DFT results

[TASK on r2SCAN geometries] S-doped SnO2 (P42/mnm, 1.04% of O sites substituted, 5.7×10²⁰ cm⁻³), periodic array of neutral dopants, at the undoped r2SCAN lattice, site symmetry m, no spin-orbit coupling (remark: not checked against measurements; another form is close in energy, and other methods may prefer it): shift on doping of the lowest level into which the valence band edge splits = -0.049 eV, spectral weight of the lowest level into which the valence band edge splits = 86 %, shift on doping of the second-lowest level into which the valence band edge splits = 0.404 eV, spectral weight of the second-lowest level into which the valence band edge splits = 10 %
[LAK on r2SCAN geometries] Tl-doped InP (F-43m, 3.1×10²⁰ cm⁻³, 1.56% of In sites substituted), periodic array of neutral dopants, at the undoped r2SCAN+rVV10 lattice, no spin-orbit coupling (remark: not checked against measurements): dopant scattering potential for electrons (rms matrix element times cell volume, between states 0.93 Å⁻¹ apart and 0.88 eV from the band edge) = 120 eV Å³
[RPBE on rescaled r2SCAN geometries] Nb4N3 (I4/mmm), neutral niobium vacancy, the lowest of the inequivalent Nb sites, removed Nb referred to the pure element (remark: not checked against measurements): defect formation energy = 1.31 eV
[optB88-vdW//rev-vdW-DF2] BH3 adsorbed on Rh(211) precovered with 1.7 hfac per nm², 1.78 nm² cell, hfac: hexafluoroacetylacetonate (remark: the same calculation in rev-vdW-DF2 missed its lab check on clean surfaces; the layer has a lower arrangement that the search missed; the search may have missed a lower arrangement of the layer; the clean surface's cell may differ in width): change in adsorption energy from the clean surface (positive if weaker) = 0.03 eV
[B2GP-PLYP-D3(BJ)//ωB97X-D3(BJ)] gaseous GeH3(hmds), name: (bis(trimethylsilyl)amino)germane (remark: not checked against measurements): vertical ionization energy = 8.63 eV, adiabatic ionization energy = 8.09 eV
[r2SCAN+rVV10 on rescaled r2SCAN geometries] Pd (Fm-3m), interstitial Ar, another low site, Ar next to 6 Pd, host Pd displaced off the lattice sites, 1.38 Å from the nearest ideal Pd site (remark: not checked against measurements; run without spin, though r2SCAN would give the crystal moments; the small cell strains the interstitial, raising its energy): relative energy (above r2SCAN's most stable site, which has Ar next to 13 Pd, host Pd displaced off the lattice sites; without zero-point energy) = 0.00 eV
[r2SCAN molecular dynamics] Si(111), with one H on each top Si atom, after 7.8 exchanges per nm² of H for F, one impact of a neutral 25 eV Ar atom, incident along the normal, aimed at a point 0.1 Å from the highest Si atom, on a line that passes 0.10 Å from F 1.6 Å above the top and 0.10 Å from Si at the top, slab at 0 K, depths below the host's highest atom, negative above it (remark: one trajectory, not a mean): depth of the projectile (at 1.2 fs) = -4.83 Å, depth of the projectile (at 7.1 fs) = -4.18 Å, depth of the projectile (at 13 fs) = -3.54 Å, depth of the projectile (at 20.5 fs) = -2.86 Å, depth of the projectile (at 21.9 fs) = -2.78 Å, depth of the projectile (at 51.2 fs) = -2.59 Å
[r2SCAN molecular dynamics] SiO2(0001) (α-quartz) with 9.7 geminal silanols/nm², post-modified with 4.2 HCl/nm², recoil ejection of H2O from the surface, kick along the outward normal to the group H2O as a whole, which has 1 O-Si bond to the surface and whose O lies 3.30 Å below the highest atom, 1.44 nm² cell at 0 K, one trajectory after a recoil of 7.016 eV (remark: may be off, as the trajectory didn't conserve energy well): rise of the H2O (at 6.47 fs) = 0.53 Å, rise of the H2O (at 14.95 fs) = 1.03 Å, rise of the H2O (at 33.98 fs) = 1.50 Å, rise of the H2O (at 121.77 fs) = 2.01 Å, rise of the H2O (at 147.99 fs) = 2.51 Å, rise of the H2O (at 173.53 fs) = 3.01 Å
[rev-vdW-DF2] the reaction Mo((CH3)3CN)2Cl2* → Mo(CH3C(CH2)(CH3)N)((CH3)3CN)Cl2* + H* on Mo(110) precovered with 9.1 NH per nm², 1.75 nm² cell (remark: this method missed its lab check on clean surfaces' barriers; the layer rearranges into a higher form than its reference, and a lower one may exist; the layer has a lower arrangement that the search missed): activation barrier from the adsorbed reactant = 0.98 eV
[HSE06 ΔSCF on r2SCAN+rVV10 geometries] aminated (001) surface of monoclinic HfO2 with 3.8 bridging NH2 and 3.8 bridging OH groups per nm², surface Hf atom (bonded to 5 O and N, and to O of the adsorbate; 1.2 Å below the adsorbate-free surface's top heavy atom) beside intact adsorbed HCOOH, coverage 0.95 per nm² (remark: its lab check passed, but had no case like this; the surface is metastable, as it has a lower form; at best metastable, as a reacted form is lower; less sure for a transition metal in a compound): core-level Hf 4f7/2 binding-energy shift (relative to the substrate's own line) = -0.08 eV
[r2SCAN on r2SCAN+rVV10 geometries] amorphous-phase GeO2, reaction Ge-O + HCl → Ge-Cl + H-O of one molecule with one Ge-O bond, at one 1.74 Å bond picked for a low product, with the attacked Ge bonded to 4 O, and the leaving O to 2 Ge at an angle of 136° to the bond (remark: the same calculation in r2SCAN+rVV10 missed its lab check on reaction energies; a learned potential made the glass; the attacked bond doesn't fully break): reaction energy (from the free gas and the empty glass, negative if favourable) = -0.74 eV
[r2SCAN+rVV10] pristine monoclinic ZrO2(-111), C atom (bonded to 2 H, C and S) of intact adsorbed BuSH, coverage 0.75 per nm² (remark: at best metastable, as a reacted form is lower): shortest bond length C-H = 1.09 Å, longest bond length C-H = 1.10 Å, bond length C-C = 1.52 Å, bond length C-S = 1.82 Å, height above the adsorbate-free surface's top heavy atom = 2.0 Å
[r2SCAN on HSE06 geometries] β-silicon nitride, interstitial iridium atom, charge 0, spin 1/2, about C1 symmetry, nucleus: Si with 4 N at 1.73 to 1.75 Å, 3.18 Å from the atom with the most spin: net spin on the atom (in its Voronoi cell) = 0.000 electrons
[LAK on r2SCAN geometries] non-crystalline Ga-Zn oxide of metal composition Ga:Zn = 5:1, O atom (bonded to 3 Ga; 3.04 Å from the defect) at interstitial H (charge -1; as H on metal; nearest metals Ga at 1.5 Å, Ga at 2.7 Å, Ga at 2.8 Å, Ga at 3.2 Å and Zn at 3.4 Å) (remark: such values missed their lab check; a learned potential made the glass; usually not the lowest form at this charge): quadrupole coupling C_Q of ¹⁷O = 5.32 MHz
[LAK ΔSCF on r2SCAN geometries] non-crystalline In-Zn oxide of metal composition In:Zn = 5:1, Zn atom (neighbours O at 1.92, 1.96 and 1.99 Å; H at 1.77 Å; nearest metal Zn at 2.80 Å; 1.77 Å from the defect) at an O vacancy holding one H (charge +1; as H on metal; the missing O was bonded to 1 In and 2 Zn; nearest metals Zn at 1.8 Å, Zn at 1.9 Å, In at 2.0 Å, In at 3.2 Å and In at 3.7 Å) (remark: not checked against measurements; a learned potential made the glass; without the cell's charged background, about 0.2 eV higher per unit of positive charge): core-level Zn 2p binding-energy shift (relative to its element's mean in the defect-free film) = 0.40 eV
[rev-vdW-DF2] C in place of one W atom 3.1 Å below the Si-terminated tetragonal WSi2(112) surface, C relaxes off the site (remark: a host atom moved far off its site; metastable, as a structure with a displaced host atom lies lower): distance from C to the nearest W = 2.34 Å
[RPBE] isolated Co adatom on Cu(100) covered with 0.25 ML of Cl (remark: the same calculation in r2SCAN+rVV10 missed its lab check on metal adatoms; the added element's arrangement is assumed): adsorption energy from the free atom (negative if bound) = -3.237 eV
[LAK with a full core hole on r2SCAN geometries] non-crystalline In-Ga oxide of metal composition In:Ga = 1:2, O atom (neighbours Ga at 1.78 Å (which has 4 O), In at 2.12 Å (6 O), In at 2.22 Å (6 O)), defect-free, quenched sample 8, 1 eV broadening, energy scale calibrated to ZnO's measured peak (remark: such values missed their lab check; a learned potential made the glass): onset of the O K-edge absorption (where the cross-section reaches 0.25 Mb) = 531.33 eV, centroid of the O K-edge absorption (over 528 to 548 eV) = 538.40 eV, peak energy of the O K-edge absorption (1st of 4 peaks) = 533.9 eV, peak energy of the O K-edge absorption (2nd of 4 peaks) = 536.5 eV, peak energy of the O K-edge absorption (3rd of 4 peaks) = 539.1 eV, peak energy of the O K-edge absorption (4th of 4 peaks) = 545.1 eV
[r2SCAN+rVV10] adsorbed Ru(EtCp)2 on an adsorbate-free W(110) surface, coverage 0.88 per nm², intact (remark: partly dissociated, with a bond stretched by over 18%): work function change on adsorption = -1.47 eV
[r2SCAN-D4//ωB97X-D3(BJ)] the gas-phase ligand exchange Rh(Me-amd)(CO)2 + SiH3N(CH3)2 → Rh(N(CH3)2)(CO)2 + SiH3N(C(CH3)(NCH3))(CH3), Me-amd: N,N'-dimethylacetamidinate (remark: not checked against measurements): reaction enthalpy at 298 K = 100.3 kJ/mol
[r2SCAN+rVV10 on r2SCAN geometries] an extra Au atom in amorphous InGaZnO4, mean over cells' lowest sites (remark: not checked against measurements; a learned potential made the glass): transition level above valence band (+3/+1) = 0.21 eV
[DFT-r2SCAN] rhombohedral yttrium oxyfluoride (R-3m), scandium dopant on an yttrium site: distance from the Sc atom to its nearest neighbour, O (charge -1) = 2.12 Å, displacement of the Sc atom from the lattice site (charge -1) = 0.27 Å, distance from the Sc atom to its nearest neighbour, O (charge -2) = 2.03 Å, displacement of the Sc atom from the lattice site (charge -2) = 0.16 Å
[r2SCAN+rVV10 on r2SCAN geometries] Cr dissolved interstitially in a-SiCN:H with 39% H, mean over cells' lowest sites (remark: not checked against measurements; the glass is a bond-switching model): transition level above valence band (+2/+1) = 0.98 eV, transition level above valence band (+1/0) = 1.40 eV
[LAK on r2SCAN geometries] α-Ga2O3 (R-3c) with Ge on 6.25% of the Ga sites (2.6×10²¹ cm⁻³), periodic array of neutral dopants, at the undoped r2SCAN lattice, no spin-orbit coupling (remark: not checked against measurements): dopant scattering potential for electrons (rms matrix element times cell volume, between states 0.86 Å⁻¹ apart and 1.91 eV from the band edge) = 66 eV Å³
[LAK with a full core hole on r2SCAN geometries] amorphous In-Zn oxide (In:Zn = 1:2), O atom (neighbours Zn at 1.92 Å (which has 3 O), Zn at 1.93 Å (4 O), Zn at 1.97 Å (4 O), Zn at 2.13 Å (5 O); 3.31 Å from the defect) at an O vacancy (charge +2; the missing O was bonded to 1 In and 3 Zn; nearest metals Zn at 2.3 Å, In at 2.4 Å, Zn at 2.8 Å, Zn at 2.9 Å and Zn at 3.0 Å), 1 eV broadening, energy scale calibrated to ZnO's measured peak (remark: such values missed their lab check; a learned potential made the glass): onset of the O K-edge absorption (where the cross-section reaches 0.25 Mb) = 531.68 eV, centroid of the O K-edge absorption (over 528 to 548 eV) = 538.48 eV, peak energy of the O K-edge absorption (1st of 3 peaks) = 535.4 eV, peak energy of the O K-edge absorption (2nd of 3 peaks) = 538.8 eV, peak energy of the O K-edge absorption (3rd of 3 peaks) = 544.6 eV
[transition-state theory on rev-vdW-DF2 with r2SCAN+rVV10's prefactor] one adsorbed Al atom on the bare (100) surface of TiC (remark: the same calculation in r2SCAN+rVV10 missed its lab check on barriers): rate per path of hopping in the easiest direction (25 °C) = 72000 s⁻¹, rate per path of hopping in the easiest direction (100 °C) = 2.3e+06 s⁻¹, rate per path of hopping in the easiest direction (250 °C) = 1.2e+08 s⁻¹, rate per path of hopping in the easiest direction (400 °C) = 1.1e+09 s⁻¹
[r2SCAN+rVV10] unpassivated MgO(100) surface, ligand transfer O* + SiF4 → O-SiF3* + F*, which hands F to a top Mg atom (originally bonded to 5 O), 1.41 nm² cell (remark: includes a rearrangement of the surface): zero-point correction to the reaction energy (from the separated reactants to the product) = 0.03 eV
[rev-vdW-DF2] SiHI2 adsorbed on Ni/Si-terminated NiSi(111) precovered with 8.6 CO per nm², 1.16 nm² cell (remark: this method missed its lab check on clean surfaces; the layer rearranges into a higher form than its reference, and a lower one may exist): formation energy (against HI(g), SiH4(g) and H2(g)) = -1.02 eV
[DFT-r2SCAN] titanium substituting for aluminum at the coincidence interface of NiAl(110) with N-terminated wurtzite-type AlN(000-1), one solute atom per 0.93 nm², matched at 8:11 surface cells, rotated by 12.4°, AlN strained by 3.7% and -2.7% (remark: not checked against measurements; an idealized interface, with no sites tried inside the AlN; the conductor would break within itself first): free-surface segregation energy from a substitutional site in bulk NiAl (negative if bound) (solute on the NiAl fracture surface) = -0.30 eV
[r2SCAN+rVV10] clean InP(110), reaction N (adatom) + P (top layer) → N (top layer) + P (adatom) (incorporation of an adatom), 1.47 nm² cell: Bader charge of the N atom (as an adatom) = -1.57 e
[r2SCAN on HSE06 geometries] wurtzite AlN (P63mc), Mg on Al's site next to Si on Al's site, charge +1, spin 1/2, about C1 symmetry, nucleus: Mg with 4 N at 1.98 to 2.24 Å, part of the defect, 2.24 Å from the atom with the most spin: quadrupole coupling eQVzz/h of ²⁵Mg = 19.7 MHz, net spin on the atom (in its Voronoi cell) = 0.020 electrons
[r2SCAN ΔSCF] amorphous oxide with a metal composition of In:Ga:Zn = 1:2:1, O atom (of a hydroxyl; neighbours Ga at 1.84 Å (which has 4 O), In at 2.11 Å (6 O); H at 1.002 Å; 1.0 Å from the defect) at an O vacancy holding two H (charge +2; as one H on metal and a hydroxyl; the missing O was bonded to 1 In, 1 Ga and 1 Zn; nearest metals Zn at 1.9 Å, Ga at 2.1 Å, In at 2.9 Å, Ga at 3.3 Å and Ga at 3.3 Å) (remark: a learned potential made the glass; without the cell's charged background, about 0.2 eV higher per unit of positive charge): core-level O 1s binding-energy shift (relative to its element's mean in the defect-free film) = 1.37 eV